Computed values

At the hybrid DFT (HSE06) level, HgZn₃SSeTe₂ (space group Cm, No. 8) shows an energy of formation of -0.61 eV per atom. At the hybrid DFT (HSE06) level, B₃As₂Sb (space group I4̄m2, No. 119) ([001], [110] shear strain component = +4.5%) shows a theoretical smallest direct gap of 1.449 eV. At the DFT (r2SCAN) level, Pd₂RuMg (space group P4/mmm, No. 123) shows a density of states within about 0.2 eV of the Fermi level of 1.151 states/eV per atom and a mean Fermi velocity of 3.037 10⁵ m/s. According to rVV10, InAl2S3 (space group C2/m) has a volume of 24.1 Å³ per atom. According to DFT (r2SCAN), TaY₃N₄ (space group Cmmm, No. 65) (lattice parameters set to Sc₃TaN₄ values) has a resistivity at 300 K of 11.1 μΩ cm. According to DFT-PBEsol, AgHg2AlSe3S (space group Cm) has a lowest optical phonon at the zone centre (negative if imaginary) of 22.41 cm⁻¹. According to DFT (LDA), CuNi₄Zr (space group F4̄3m, No. 216) has a volume of 11.8 Å³ per atom. At the DFT (r2SCAN) level, Pd₃W (space group P6₃/mmc, No. 194) shows a resistivity from phonons at 300 K (in the basal plane) of 17.50 μΩ cm, a resistivity from phonons at 300 K (along c) of 92.32 μΩ cm, an electron-phonon coupling constant λ of 0.414 and an electrons' mean free path at 300 K of 5.976 nm. According to r2SCAN-L, GaZn₃Sr (space group I4mm, No. 107) has a density of states within about 0.2 eV of the Fermi level of 0.433 states/eV per atom. According to DFT-PBEsol, MgCd2STe2 (space group P3m1) has a lowest optical phonon at the zone centre (negative if imaginary) of 26.40 cm⁻¹. According to DFT-PBEsol, CsRbTeF6 (space group P3) has a theoretical band gap of 4.52 eV. At the PBEsol+SOC level, GaAlV₆ (space group Pm3̄, No. 200) (lattice parameters set to V₆AlSn values) shows a theoretical band gap of 0.00 eV. According to DFT-PBEsol, YRbS₂ (space group R3̄m, No. 166) (at a pressure of 0.5 GPa) has a theoretical smallest direct gap of 2.805 eV. At the PET-OMAD-S (machine-learned potential) level, AlIn₃P₂ (space group Ibam, No. 72) (lattice parameters set to Na₃AlP₂ values) shows a lowest optical phonon at the zone centre (negative if imaginary) of -45.48 cm⁻¹. At the DFT (LDA) level, GaCoLaCa (space group F4̄3m, No. 216) (remark: not the ground state) shows a density of states within about 0.2 eV of the Fermi level of 0.837 states/eV per atom, a mean Fermi velocity of 3.903 10⁵ m/s and a largest spin moment on one atom of 0.000 μB. At the DFT (r2SCAN) level, CSi₂ (space group P2/m, No. 10) shows a density of states within about 0.4 eV of the Fermi level of 0.150 states/eV per atom.